formula; symmetry; system; functional; remark; result
hydroxylated α-cristobalite SiO2(101) (single silanols, 4.9 OH/nm²); -; "band of the O-C stretch of CH3 bonded to O (the 2nd highest in wavenumber of 3 such; one mode per cell) at the reacting site before the step O-Hf(OMe)3* + H2S → O-Hf(OMe)2(SH)* + MeOH (earlier: Hf(OMe)4 monomer binds at O-H and loses OMe as MeOH), 1.6 nm² surface cell"; r²SCAN+rVV10; such values missed their lab check in r2SCAN+rVV10; ω_harm 1108 cm-1
amorphous Si2N2O surface with 1.7 NH2/nm², 3.4 OH/nm² and 3.4 NH/nm²; -; "etch step (*NH)(*O)Si(OH)2 + H2O(g) → (*NH)Si(OH)3 + *OH (H2O breaking the Si-O back bond, with a neighbouring group of the surface as the proton's relay; once the site has reacted with 1 H2O), Si center with bond distances of 1.62, 1.63 and 1.66 Å to O and 1.71 Å to N before reaction, 1.66 Å bond cleaved, 1.18 nm² simulation cell"; RPBE//r²SCAN+rVV10; "r2SCAN+rVV10 missed its lab check on barriers; its edge-sharing tetrahedra may be unusually reactive; one patch of a glass that a learned potential made; one site of one small amorphous model; the surface is metastable, as it has a lower form"; "intrinsic activation barrier (referenced to the adsorbed reactants) 2.22 eV; transition-state energy relative to the separated reactants 1.79 eV; Ea (reverse) 1.17 eV"
NiCl2(ads) → NiCl(ads) + Cl(ads) on Ni-terminated δ-Ni2Si(100) (axes b < a < c), O-precovered at 9.6 nm⁻²; -; supercell area of 1.05 nm²; harmonic transition-state theory on RPBE//rev-vdW-DF2; "the surface itself rearranges; an adsorbed state may be short-lived; it may split as it lands; the layer has a lower arrangement that the search missed; the barrier may be too high, as the path starts above the reactants' lowest state; the layer rearranges into a higher form than its reference, and a lower one may exist; may include a further rebuilding of the surface; the saddle is mainly another motion than the bond's breaking"; "lg(k_fwd/s⁻¹) at 200 °C 4.0; lg(k_fwd/s⁻¹) at 300 °C 5.4; lg(k_fwd/s⁻¹) at 400 °C 6.4"
transition state for the gas-phase protolysis reaction TaF3I2 + HI → TaF2I3 + HF; -; S = 0 pathway; ωB97X-D3(BJ); -; "forming H–F bond length 1.27 Å; MBO of the forming H–F bond 0.30"
short-circuited CoSi2(001)/Hf0.5Zr0.5O2(001)/CoSi2(001) capacitor with a ferroelectric Pca2_1 film and Si-terminated electrodes; -; 8 cation planes thick, ordered alloy, fluorite-type CoSi2 strained to fit the film, abrupt single-domain model, polarization counted from cubic fluorite, with 1/2 O removed and 1/2 N added for each outermost cation at its top interface; LDA on r²SCAN+rVV10 geometries; "not checked against measurements; the electrode is strained by up to 5.1%; such voltages were far off in lab checks, mostly with the wrong sign"; built-in voltage Vbi (top minus bottom electron barrier, D = 0) 0.20 V
H-decorated V_N near the interface between Si3N4 and the polar Al0.25Ga0.75N surfaces; -; in Al0.25Ga0.75N, 1.4 Å from the metal-polar Al0.25Ga0.75N(0001)/Si3N4 interface (no. 1); HSE06 hybrid DFT; "one site in one model; the passivant doesn't stay bonded at the defect; its depth differs with its charge"; "net spin magnetic moment in charge state +4 0.00 μB; minimum bond length at the H atom (H–N bond), charge state +4 1.029 Å; IAO charge of the H atom, charge state +4 0.32 e"
fluorinated rutile SnO2(110) (9.3 F/nm²); -; ligand transfer F* + TiCl4 → Cl* + TiFCl3, which hands Cl to a top Sn atom (originally bonded to 5 O and 1 F), 1.29 nm² supercell; r²SCAN+rVV10; "not checked against measurements; its electronic state is in doubt; sensitive to the slab's thickness"; "energy of the most stable bound configuration located relative to reactants at infinite separation -1.20 eV; energy change from the most tightly bound state found to the separated products 0.76 eV"
amorphous In-Ga oxide (In:Ga = 1:2); -; "Ga atom (bonded to 4 O; 2.57 Å from the defect) at an O vacancy holding two H (charge 0; as two H on metals; the missing O was bonded to 3 Ga; nearest metals Ga at 1.9 Å, Ga at 2.3 Å, Ga at 2.4 Å, Ga at 2.9 Å and Ga at 3.0 Å)"; r2SCAN meta-GGA; "such values missed their lab check; a learned potential made the glass"; "NQCC C_Q for Ga-71 -17.5 MHz; asymmetry parameter η of the electric field gradient tensor 0.66"
Si0.5Ge0.5(100) with the buckled-dimer p(2×2) reconstruction, originally bare, with an adsorbed H density of 1.6 atoms nm⁻²; -; removal of one surface atom as SiH(g), 1.23 nm² supercell; RPBE//r²SCAN+rVV10; "not checked against measurements; an upper bound; one random arrangement of the alloy"; E_removal (easiest site found, any ligands from the surface) 5.31 eV
beta-silicon nitride; -; Os atom occupying a Si lattice site (Os_{Si}), charge +1, spin 1/2, about Cs symmetry, nucleus: Si with 4 N at 1.73 Å, 5.36 Å from the atom with the most spin, mean of 2 alike; DD-PBE0 on HSE06 geometries; the isotropic part lacks core polarization; "isotropic hyperfine interaction with the ²⁹Si nucleus -2.49 MHz; A_dip(²⁹Si) (A∥ = A_iso + 2A_dip) -0.35 MHz"
Si–N bond cleavage in the silicon nitride cluster model Si(NHSiH3)(NH2)2-NH2 by two HF molecules in aqueous solution; -; 3 more waters included explicitly, 1 mol dm⁻³ etchant with its components already associated, proceeds associatively; ωB97M-V/SMD//B3LYP-D4; this method missed its lab check; "G_rel of the reactant complex (RC) at 25 °C, with the infinitely separated reactants set to zero -13.9 kJ mol⁻¹; G_rel of the 1st TS (forming Si–F bond, 25 °C, zero at separated reactants) -0.1 kJ mol⁻¹; G(first intermediate, adduct) − G(separated reactants) at 25 °C -48.9 kJ mol⁻¹; free energy of intermediate 2 (an adduct) with respect to the isolated reactants at 25 °C -48.9 kJ mol⁻¹; free energy of the second transition state (2 hydrogen transfers) with respect to the isolated reactants at 25 °C -41.2 kJ mol⁻¹; G(INT3, adduct) − G(separated reactants) at 25 °C -78.6 kJ mol⁻¹"
second transition state in the aqueous cleavage of the Si-N bond of Si(OSiH3)2(NH2)-NHSiH3 (a cluster model of silicon oxynitride) by water (helped by NH3); -; "3 further explicit waters, etchant at 1 mol/L, associative path; at this point: H transfer"; B3LYP-D4/C-PCM; -; "internuclear distance of the scissile Si–N bond to the leaving group 1.734 Å; imaginary frequency (absolute value) 1075 cm-1"
zinc orthostannate; P4122; Be atom occupying a Sn lattice site (Be_{Sn}); G₀W₀@r²SCAN + r²SCAN relaxation energies; "the host's gap may be too narrow; the carriers probably lie mostly on the host's atoms; not converged with the cell's size; not checked against measurements"; "(2+/1+) thermodynamic transition level above the valence band edge 1.28 eV; (1-/2-) thermodynamic transition level above the valence band edge 1.49 eV"
a-GaZnO (Ga:Zn = 5:1); -; "O atom (neighbours Ga at 1.79 Å (which has 3 O), Ga at 2.02 Å (5 O), Ga at 2.16 Å (5 O); 3.0 Å from the defect) at an O vacancy (charge +1; the missing O was bonded to 3 Ga; nearest metals Ga at 1.5 Å, Ga at 1.7 Å, Ga at 3.0 Å, Ga at 3.2 Å and Ga at 3.6 Å)"; r2SCAN meta-GGA; "not checked against measurements; a learned potential made the glass; this form is never the stable one in HSE06"; "A_iso(¹⁷O) -27.5 MHz; ¹⁷O HFC tensor principal value of least magnitude -11.8 MHz; ¹⁷O hyperfine principal value (intermediate in magnitude) -13.1 MHz; ¹⁷O hyperfine principal value (largest in magnitude) -57.6 MHz"
Hf0.5Zr0.5O2:Ca (Pca2₁, 6.25% cation-site substitution, 3.12% of O sites vacant for charge balance); -; 0% biaxially strained (001) film, disorder represented by a single Hf15Zr15Ca2O62 SQS, concerted polarization flip along the tetragonal pathway; DFT (PBEsol); "the same calculation in r2SCAN+rVV10 missed its lab check; real films switch at far lower fields"; "Ec (intrinsic, max. path slope, forward) 8.1 MV/cm; Ec,int from the path's maximum slope, backward direction 2.7 MV/cm"
tungsten diselenide; -; lattice Se atom given an initial recoil energy, 2H polytype (3 W neighbours), 150-atom box at 0 K on the r2SCAN+rVV10 lattice, knock-on velocity parallel to [-0.18 -0.82 1 0.12], 50° from head-on at a bonded neighbour, clearing the W atom 4.1 Å ahead by 0.8 Å, single 51.4 eV knock-on run; r2SCAN meta-GGA; not checked against measurements; maximum potential energy along the trajectory relative to the perfect crystal 38.80 eV
HCl* dissociation step to Cl* + H* on IrAl(110), Al/Ir termination, 7.8 Cl per nm² precoverage; -; supercell area of 1.02 nm²; RPBE//rev-vdW-DF2; "not checked against measurements; the layer rearranges into a higher form than its reference, and a lower one may exist"; energy of reaction with all species adsorbed separately 0.65 eV
P substituting for Ti at the coincidence interface of C54 TiSi2(001) with Ta-terminated WC-type TaN(0001); -; one solute atom per 1.38 nm², matched at 7:19 surface cells, rotated by 4.2°, TaN strained by -1.2% and -1.8%, with a the shortest axis and c the longest; r2SCAN meta-GGA; "not checked against measurements; an idealized interface, with no sites tried inside the TaN; the host has moments that may be an artifact; may depend strongly on the coverage; the conductor would break within itself first"; free-surface segregation energy from a substitutional site in bulk TiSi2 (negative if bound), solute on the TiSi2 fracture surface -4.74 eV
4H-silicon carbide; P63mc; F atom occupying a C lattice site adjacent to a C monovacancy (F_{C}–V_{C}), both on k sites of C, spin moment 0 μB in charge state +1 and 1 μB in charge state 0, metastable in charge state +1; HSE06 hybrid DFT; -; "configuration coordinate displacement ΔQ for the +1/0 transition 3.25 amu^½ Å; maximum atomic displacement between charge states +1 and 0 0.64 Å"
bond scission of adsorbed CHCHCHCHCHCH that gives CHCHCHCCHCH* and H* on rhodium (100); -; -; rev-vdW-DF2; this method missed its lab check; activation energy (Ea) relative to the adsorbed reactant state 0.55 eV
an extra Ni atom in amorphous TiO2; -; charge +3, Fermi level at mid-gap, mean over cells' lowest sites; DD-PBE0 on r²SCAN geometries; "not checked against measurements; a learned potential made the glass"; solution energy referenced to the isolated Ni atom -4.74 eV
interstitial Pt solute atom in hydrogen-containing amorphous silicon nitride (SiN:H, 20% H); -; charge state 0, averaged over the lowest-energy site in each cell; r2SCAN meta-GGA; the glass is a bond-switching model; "Pt Bader charge -0.83 e; net spin magnetization 0.0 μB"
indium nitride; -; Ag atom occupying an In lattice site (Ag_{In}); DD-RSH-CAM + a hydrogenic model with r²SCAN's band mass; "an unsure finite-size correction; less sure for a partly filled d or f shell; this method missed its lab check"; "(2+/1+) thermodynamic transition level above the valence band edge 0.66 eV; (2+/1+) thermodynamic transition level below the conduction band edge 0.02 eV; (1+/0) thermodynamic transition level above the valence band edge 0.68 eV; (1+/0) thermodynamic transition level below the conduction band edge 0.00 eV"
one Ta atom on free-standing pristine monolayer h-BN, at 6% biaxial tension; -; at the transition state for passing through; r²SCAN+rVV10; -; "atom–sheet distance, measured from the sheet's mid-plane 0.07 Å; Ta Bader charge 1.86 e; site-projected moment of Ta (Hirshfeld scheme) 0.81 μB; net spin magnetization 1 μB; shortest Ta-N distance 2.01 Å; shortest Ta-B distance 2.12 Å"
rutile titanium dioxide; -; Co atom occupying a Ti lattice site (Co_{Ti}), total spin moment of 2 μB in the +1 charge state and 1 μB in the 0 charge state; HISS + one-dimensional multiphonon theory with HSE06 coupling; "one charge is never the lowest (negative U); the same atoms are lower as another defect; a lower electronic state was found; a real capture probably passes through an excited state; depends on the cell's size; from an extrapolated curve; other routes probably dominate; such values missed their lab check badly, and real capture can be far faster"; σn(T = 300 K) for direct multiphonon capture of an electron at a defect of charge +1 4.5e-23 cm²
amorphous Ta2O5 with 4.7 OH per nm²; -; "surface O atom (bonded to Ta, and to Ta of the adsorbate; 1.0 Å below the adsorbate-free surface's top heavy atom) beside the adsorbed product of the step O-H* + TaCl5 → O-TaCl4* + HCl, coverage 0.79 per nm²"; r²SCAN ΔSCF on r²SCAN+rVV10 geometries; "its lab check passed, but had no case like this; one small patch, and a learned potential made the glass; the surface is metastable, as it has a lower form; the product may have lower forms"; "O 1s binding energy (referenced to the vacuum level of the adsorbate-free surface, calibrated to one measured line) 535.96 eV; O 1s relative binding energy (substrate line set to zero) 0.72 eV; initial-state term of ΔEB(O 1s) relative to the substrate line 0.58 eV; final-state term of ΔEB(O 1s) relative to the substrate peak 0.14 eV"
reaction Al(Me-amd)Cl2* → Al(Me-amd)Cl* + Cl* on Al-terminated NiAl(100); -; Me-amd: N,N'-dimethylacetamidinate; r²SCAN+rVV10//rev-vdW-DF2; this method puts whole depositions too far uphill; energy of reaction with all species adsorbed separately -0.07 eV
surface obtained by adding 8.4 N atoms per nm² to bare Cu(110); -; recoil ejection of N from the surface, outermost N atom with 4 N-Cu bonds to the surface, recoil along the outward surface normal, 0.72 nm² cell, 0 K; r2SCAN meta-GGA; -; "average N-Cu bond length to the surface before the kick 1.82 Å; initial Bader charge of the N recoil atom -1.11 e; pre-recoil average Bader net charge of the copper atoms bonded to it 0.51 e"
polar orthorhombic ZrO2 (S.G. 29, Pca21), 1.56% O site vacancies, uncompensated; -; (001) film, 0% biaxial strain, Zr32O63 supercell, uniform switching with O crossing the cation planes via Pbcm; r²SCAN+rVV10; -; "mean anion–cation relative displacement 0.694 Å; average dynamical charge per anion along the switching path -2.02 e"
boron nitride; F-43m; Si atom occupying a B lattice site adjacent to a B monovacancy (Si_{B}–V_{B}), charge -1, spin 1/2, about Cs symmetry, nucleus: N with 3 B at 1.52 Å, with the most spin; PBEsol on HSE06 geometries; -; "isotropic part of the nitrogen-14 hyperfine tensor 35.5 MHz; ¹⁴N anisotropic hyperfine constant b (A∥ = a + 2b) 28.2 MHz; e²Qq/h (¹⁴N) 1.30 MHz; atomic spin population (Voronoi partitioning) 0.531 electrons"
HfSiO4; I41/amd; Fe on Hf's site, charge +1, spin 7/2, about C1 symmetry; PBEsol on HSE06 geometries; not a gapped ground state in this method; "spin population summed over all Fe atoms 4.10 electrons; spin population summed over all Hf atoms 0.00 electrons; spin population summed over all O atoms 2.87 electrons; spin population summed over all Si atoms 0.03 electrons"
Zn ad-cluster of 5 atoms on a freestanding MoS2 sheet one layer thick, lacking one in 16 of its top S atoms; -; most stable 3D or vertical isomer; r²SCAN+rVV10; -; "smallest Zn-Zn separation within the cluster 2.47 Å; d_min to surface Mo 2.71 Å; net Bader charge of the cluster 0.69 e; μ_spin(cluster), Hirshfeld 0.2 μB; adhesion energy of the cluster to the support, without cluster relaxation energy (positive = attractive) 3.90 eV"